DFT results

Calculations on Ti3Pt3GeSi2 [Imm2] with DFT (PBEsol) yield a Debye characteristic temperature from elastic data of 356.5 K. Calculations on Be2PAt [I-42d] with DFT (PBEsol) yield a Debye characteristic temperature from elastic data of 312.0 K. With DFT (PBEsol), we obtain for monoclinic gallium antimonate [C2/m] a Debye characteristic temperature from elastic data of 450.7 K. With GFN1-xTB (tight binding), we obtain for orthorhombic Ga2AlP2As [Imm2] a Debye characteristic temperature from elastic data of 360.7 K. Calculations on BaPbMo2O6 [Fm-3m] with PET-OMat-S (machine-learned potential) yield a Debye characteristic temperature from elastic data of 353.9 K. Calculations on orthorhombic Hf3ZrCN3 [Pmmm] with DFT (PBEsol) yield a Debye characteristic temperature from elastic data of 564.9 K. Calculations on tetragonal Sr2CaSbCl3 [P4/mmm] with DFT (PBEsol) yield a Debye characteristic temperature from elastic data of 256.2 K. Calculations on tetragonal Hf2Pt2TlSb [I-42d] with DFT (PBEsol) yield a Debye characteristic temperature from elastic data of 253.0 K. Calculations on orthorhombic TaNb2Ag6In3 [Cmmm] with DFT (PBEsol) yield a Debye characteristic temperature from elastic data of 221.0 K. Calculations on cubic TaHfWMo [F-43m] with DFT (PBEsol) yield a Debye characteristic temperature from elastic data of 265.1 K. Calculations on orthorhombic SnSi11 [Pmm2] with PET-OMAD-S (machine-learned potential) yield a Debye characteristic temperature from elastic data of 475.9 K. Calculations on triclinic Au2InScSe3S [P1] with DFT (PBEsol) yield a Debye characteristic temperature from elastic data of 157.8 K. With PET-OMat-S (machine-learned potential), we obtain for orthorhombic Ba4SbCl5 [Immm] a Debye characteristic temperature from elastic data of 171.8 K. Calculations on LaSO3Cl [P21/m] with DFT (PBEsol) yield a Debye characteristic temperature from elastic data of 248.5 K. Calculations on tetragonal LiIn3P2Se2 [P-4m2] with DFT (PBEsol) yield a Debye characteristic temperature from elastic data of 237.4 K. With DFT (PBEsol), we obtain for orthorhombic Ta2WZrC4 [Cmmm] a Debye characteristic temperature from elastic data of 616.5 K. With DFT (PBEsol), we obtain for orthorhombic Pt2PdB [Imma] a Debye characteristic temperature from elastic data of 248.1 K. With hybrid DFT (HSE06), we obtain for rhombohedral BaZn2Si [R-3m] a Debye characteristic temperature from elastic data of 219.7 K. Calculations on orthorhombic K2AgLiTeSe [I2_12_12_1] with DFT (PBEsol) yield a Debye characteristic temperature from elastic data of 203.6 K. Calculations on monoclinic MgHg5S5Se [Cm] with PET-OMAD-S (machine-learned potential) yield a Debye characteristic temperature from elastic data of 164.9 K. Calculations on tetragonal W2IrNi [P4/mmm] with DFT (PBEsol) yield a Debye characteristic temperature from elastic data of 394.5 K. With DFT (PBEsol), we obtain for orthorhombic MgScB4 [Pmma] ((2+2) SL) a Debye characteristic temperature from elastic data of 1108 K. Calculations on ZrIr2Ga [I4/mmm] with DFT (PBEsol) yield a Debye characteristic temperature from elastic data of 315.4 K. Calculations on rhombohedral potassium metaphosphate [R3m] with DFT (PBEsol) yield a Debye characteristic temperature from elastic data of 192.1 K. Calculations on orthorhombic TiSi3C4 [Amm2] with GFN1-xTB (tight binding) yield a Debye characteristic temperature from elastic data of 795.7 K. Calculations on orthorhombic GaAl2P3 [Imm2] with PET-MAD-S 1.6 (machine-learned potential) yield a Debye characteristic temperature from elastic data of 489.4 K. Calculations on tetragonal Y4MnFeZn2C2 [I4/mmm] with DFT (r2SCAN) (remark: doubtful) yield a Debye characteristic temperature from elastic data of 395.0 K. Calculations on tetragonal Pt2AgIn [P4/mmm] with DFT (PBEsol) yield a Debye characteristic temperature from elastic data of 265.7 K. With LDA+SOC, we obtain for Sc2GaAlN4 [P3m1] a Debye characteristic temperature from elastic data of 573.5 K. With DFT (PBEsol), we obtain for trigonal LiScSe2 [P-3m1] a Debye characteristic temperature from elastic data of 340.9 K. With DFT (PBEsol), we obtain for orthorhombic TiSi2C3 [Imm2] a Debye characteristic temperature from elastic data of 731.6 K. With hybrid DFT (HSE06), we obtain for Be2Zn3S4Se [I-4m2] a Debye characteristic temperature from elastic data of 422.6 K.